With DFT-PBEsol, we obtain for a Pd adatom on Zr(0001) a shortest interatomic distance to Zr at the equilibrium adsorption site (lowest in energy) of 2.62 Å, a height above the topmost atom of the clean surface at the most stable adsorption site of 1.81 Å and an abs(μ_spin) on the adatom (Hirshfeld, lowest site) of 0.00 Bohr magnetons.